Calculations on inward O diffusion at stepped Ir(211) (most weakly bound O adatom at a coverage of 5.5 atoms/nm² (4 per cell), the rest remaining adsorbed, from its most stable surface site to its most stable subsurface site within 2.15 Å of the surface) with rev-vdW-DF2 (remark: not checked against measurements; the highest saddle may be that of a move along the surface; rough, as the saddle is mainly a motion of other atoms; the saddle leads to a state with a displaced host atom) yield a zero-point correction to the barrier of -0.02 eV and a rate prefactor (300 °C) of 4e+12 s⁻¹.